First-principles data

[ωB97M-V//ωB97X-D3(BJ)] gas-phase ion-pair formation e⁻ + AlCl2(Me-amd) → AlCl2⁻ + Me-amd⁺ (rearranged) + e⁻, Me-amd: N,N'-dimethylacetamidinato (remark: not checked against measurements): thermodynamic energy threshold E_thr at 0 K = 11.13 eV
[r2SCAN meta-GGA] monoclinic ZrO2 [P2_1/c], zirconium self-interstitial (Zr_{i}), charge 0, atom: Zr with 7 O at 2.14 to 2.44 Å and 3 Zr at 2.61 to 2.86 Å, part of the defect: ground-state q_Bader(Zr) = 1.55 e, Zr Bader charge variation ΔQ with respect to the perfect lattice = -1.11 e
[r2SCAN meta-GGA] amorphous form of InGaZnO4, 11 O atoms (those within 4 Å of the defect) at interstitial H (charge -1; as H on metal; nearest metals Zn at 1.7 Å, Zn at 1.8 Å, In at 2.2 Å, Zn at 2.5 Å and In at 3.2 Å) (remark: not checked against measurements; a learned potential made the glass; usually not the lowest form at this charge; without the cell's charged background, about 0.2 eV higher per unit of positive charge): mean O 1s binding energy shift in the initial-state approximation, relative to the same atoms without the defect = -0.18 eV
[DFT (PBEsol)] Gd,Nb-codoped polar orthorhombic ZrO2 (Pca2₁) with 3.12% Gd and 3.12% Nb on the cation sites, stress-free, one quasi-random Zr30GdNbO64 cell, single domain, axis 1 the long one and 3 along the polarization as counted from fluorite (remark: not checked against measurements): d33 = -2.6 pm/V, d31 = -2.9 pm/V, d32 = -3.0 pm/V, d15 = -3.3 pm/V, d24 = 10.2 pm/V, film piezoelectric modulus d33,f under substrate clamping, along c = -4.56 pm/V
[harmonic transition-state theory on RPBE//rev-vdW-DF2] reaction Ir(C2H4)2(Cp)* + O* → Ir(cyclo[CCHCHCHCH])(C2H4)2* + OH* on Ir(111) (remark: a lower path, on which other bonds change too, may exist): base-10 logarithm of the per-site forward rate constant in s⁻¹ at 200 °C and unit coverages = 7.0, base-10 logarithm of the per-site forward rate constant in s⁻¹ at 300 °C and unit coverages = 8.1, base-10 logarithm of the per-site forward rate constant in s⁻¹ at 400 °C and unit coverages = 8.8, log10 of the site-normalized backward rate constant in s⁻¹ at unit coverages, 300 °C = -3.7
[ωB97M-V/SMD//B3LYP-D4 with no outer waters] aqueous species Ba(H2PO4)(H2O)8⁺, tricapped trigonal prismatic, singlet, ligand bound by 1 phosphoryl O, protonated at phosphoryl O ×2; ligand, in any protonation state: phosphate: HOMO level = -10.726 eV, ε_LUMO (orbital may be diffuse) = 0.268 eV, continuum solvation energy = -374.5 kJ mol⁻¹, magnitude of the dipole moment with the center of mass as origin = 16.57 D
[DFT (PBEsol)] Cl substituting for Cu at the metastable form of the coincidence interface of Al-terminated θ-CuAl2(001) with N-terminated WC-type TaN(0001), one solute atom per 1.08 nm², matched at 3:15 surface cells, rotated by 15°, TaN strained by 0.1% and -3.7% (remark: the same calculation in r2SCAN missed its lab check; an idealized interface, with no sites tried inside the TaN; the clean interface may be only metastable; a lower structure may exist; the fracture surfaces are metastable; a lower, rearranged form isn't counted; the conductor would break within itself first): Rice-Wang change in work of separation per solute atom, solute on the CuAl2 fracture surface (negative if embrittling) = -1.17 eV
[optB88-vdW//rev-vdW-DF2] dissociation of adsorbed Al(CH3)I into Al(CH3)* and I* on Al-terminated Al3Ti(110) (remark: the same calculation in rev-vdW-DF2 missed its lab check; the top lies below the separated reactants or products): transition-state energy relative to the adsorbed reactant = 0.05 eV
[r2SCAN meta-GGA] a-InGaZnO (In:Ga:Zn = 4:2:3), O atom (bonded to 2 Ga and 2 Zn at 1.91 to 2.04 Å), defect-free, quenched sample 5 (remark: such values missed their lab check; a learned potential made the glass): ¹⁷O quadrupolar coupling constant C_Q = -2.29 MHz, EFG asymmetry parameter η = 0.40
[r²SCAN+rVV10] Si0.5Ge0.5(100) (2×1) reconstruction with one F on each atom of the dimers, etch step (*Ge)2GeF2 + F2(g) → (*Ge)GeF3 + *GeF (F2 breaking the Ge-Ge back bond; once the site has reacted with 1 F2), 1.22 nm² cell (remark: not checked against measurements; one random arrangement of the alloy): adsorption energy of the unreacted molecule (negative = exothermic) = -0.20 eV, reaction energy with the separated reactants as the zero of energy = -6.10 eV, ΔE (separated reactants → product, best site) = -6.23 eV
[RPBE on rescaled rev-vdW-DF2 geometries] Si in place of one Mo atom 1.2 Å below the Si-terminated hexagonal MoSi2(10-11) surface, Si relaxes off the site (remark: the same calculation in rev-vdW-DF2 missed its lab check on pure metals): ΔE_sub (Si from Si(s), Mo to Mo(s)) = 2.29 eV, energy of segregation from the corresponding site 4.6 Å deep to this site (negative if favorable) = -1.81 eV
[r²SCAN+rVV10] clean Si(001) 2×1, reaction Ga(C2H5)3(g) → Ga(C2H5)2* + C2H5* (dissociative adsorption; the two halves go to facing atoms of two dimer rows) at whichever two nearby dimer atoms give the lowest path (bare Si and bare Si), 2.36 nm² cell (remark: this method missed its lab check on barriers; a state with two lone dangling bonds may have a lower, spin-polarized form; no saddle was found; the barrier from the intact adsorbed state is unknown): activation energy relative to the initial point of the path = 0.00 eV
[PBEsol ΔSCF on HSE06 geometries] o-phase Hf0.5Zr0.5O2(100) on an amorphous SiO2 layer, Si atom (bonded to 4 O at 1.56 to 1.82 Å; 2.8 Å from the defect's centre; 4.6 Å into the amorphous SiO2 from the interface) at an O vacancy (charge +2; 3.3 Å into the amorphous SiO2 from the interface) in a stack (remark: atoms' shifts narrowly missed their lab check; one small model of the interface; the alloy is an ordered stand-in; the frozen core made Si's shifts 12% too large in test molecules): Si 2p core-electron binding energy shift (ΔCEBE), zeroed at the interior average of the amorphous SiO2 film without the defect = 1.78 eV, initial-state Si 2p CLS vs. the mean line of the defect-free a-SiO2 interior = 1.92 eV, core-hole relaxation contribution to the Si 2p chemical shift vs. the defect-free a-SiO2 interior average = -0.14 eV
[ωB97M-V//ωB97X-D3(BJ)] gas-phase dissociative electron attachment e⁻ + GaCl(NMe2)2 → Ga(NMe2)2 + Cl⁻ (remark: not checked against measurements): thermodynamic energy threshold E_thr at 0 K = 0.99 eV
[r²SCAN ΔSCF on r²SCAN+rVV10 geometries] bare (0001)-oriented cobalt surface, surface Co atom (bonded to 9 Co, and to Cl of the adsorbate; 0.1 Å above the adsorbate-free surface's top heavy atom; one of 7 alike) beside reacted Si2Cl6 (split into Cl3Si2 (on Co) and 3 × Cl (on Co)), coverage 1.19 per nm² (remark: its lab check passed, but had no case like this; other products may be lower; about the mean of a spin-split line): Co 2p3/2 binding energy shift relative to the substrate peak = -0.20 eV, ΔBE_initial(Co 2p3/2) vs. substrate peak = -0.09 eV, Co 2p3/2 final-state shift vs. the substrate line = -0.11 eV
[DFT (PBEsol)] NiSi2, {100}-microfaceted close-packed step (A step) on the (111) surface, fluorite structure, unreconstructed, terrace ending in a whole Si-Ni-Si layer, one layer high, from the vicinal (223) surface with terraces 15.4 Å wide, lowest-energy edge termination in PBEsol at midway chemical potentials, whose least coordinated atom is Si with 5 neighbours, stoichiometric (remark: such dipoles came out smaller than the few measured ones): step-induced dipole moment μ per edge repeat (μ > 0 lowers the work function) = -0.320 D
[transition-state theory on ωB97M-V//r²SCAN+rVV10] amorphous SiO2 with 4.1 OH/nm², reaction O-[C3H9Si]* + HfI4 → O-HfI3* + [C3H9Si]I at a full inhibitor layer of (dimethylamino)trimethylsilane (bound by SiMe3(NMe2) + H* → SiC3H9* + C2H7N; 2.8 per nm²), 1.45 nm² cell, gas at 10 Pa (remark: not checked against measurements; one patch of a glass that a learned potential made; the slab has a lower form; with estimated vibrations): log10 of the surface reaction rate constant relative to the adsorbed state, k in s⁻¹, T = 250 °C = -2.8
[r²SCAN+rVV10] bare (110)-oriented tungsten surface, surface W atom (bonded to 10 W, and to N and C of the adsorbate; 0.1 Å above the adsorbate-free surface's top heavy atom; one of 2 alike) beside intact adsorbed 1,3-dimethylimidazol-2-ylidene, coverage 0.88 per nm²: min. W-W bond distance = 2.73 Å, upper end of the W–W bond-length range = 3.22 Å, W–N(ads) bond length = 2.10 Å, W–C(ads) bond length = 2.44 Å
[PBE0-D3(BJ)//ωB97X-D3(BJ)] gas-phase conversion of SiH2Cl2 to SiH2ClN(CH3)2 via protonolysis by HN(CH3)2 with release of HCl: molar reaction enthalpy Δ_rH at T = 298 K = 22.2 kJ mol⁻¹
[a collision-limit estimate on CCSD(T)//PBE0-D3(BJ)] gas-phase reaction Ba(Me-amd)2 → Ba(Me-amd) + Me-amd, Me-amd: N,N'-dimethylacetamidinato (remark: not checked against measurements; the program warned about an electronic state): upper-bound log10 k(p→∞) at 200 °C, with k in s⁻¹ = -24.0, upper-bound log10 k(p→∞) at 300 °C, with k in s⁻¹ = -16.4, upper-bound log10 k(p→∞) at 400 °C, with k in s⁻¹ = -11.0
[DFT (PBEsol)] hexagonal Na2CdSn [P6_3/mmc], r2SCAN structure (remark: its Fermi surface is small, so slight doping could change this greatly): resistivity–mean free path product for transport along a, constant-λ approximation = 113 ×10⁻¹⁶ Ω m², ρλ along the c axis at constant λ = 489 ×10⁻¹⁶ Ω m², resistivity-mean free path product ρλ in the constant-λ approximation (from the orientationally averaged conductivity) = 151 ×10⁻¹⁶ Ω m²
[LAK on r²SCAN geometries] amorphous form of In2O3, O vacancy (charge +1; the missing O was bonded to 4 In; nearest metals In at 2.0 Å, In at 2.3 Å, In at 2.4 Å, In at 2.8 Å and In at 4.0 Å) (remark: not checked against measurements; a learned potential made the glass; it may ionize in a larger cell; this form is never the stable one in HSE06): square root of the second central moment of the full EPR spectrum due to In, Ga and H hyperfine interactions = 351.0 mT, square root of the second central moment of the full EPR spectrum due to In, Ga and H hyperfine interactions without the nucleus contributing most = 30.8 mT, participation ratio (PR) of the spin density as a fraction of a roughly 180-atom cell = 0.046
[ωB97M-V//PBE0-D3(BJ)] the gas-phase reaction GeI3 → GeI2 + I: bond-breaking enthalpy at 298 K = 89.9 kJ mol⁻¹, free energy change ΔG for the reaction at 298 K, 1 bar = 53 kJ mol⁻¹, free energy change ΔG for the reaction at 500 K, 1 bar = 26 kJ mol⁻¹, free energy change ΔG for the reaction at 700 K, 1 bar = -1 kJ mol⁻¹
[one-shot HSE06 on r²SCAN+rVV10 orbitals and geometries] slab model of the orthorhombic Pca21 Hf0.5Zr0.5O2 (111) surface (free-standing, 5 cation layers), polar axis c, Hf and Zr in alternate planes, with 4 × (O replaced by NH) on each face per 45 Å² cell (remark: not checked against measurements): polymorph energy of the bulk from which the slab was cut, measured from the monoclinic (P21/c) bulk = 66.1 meV per cation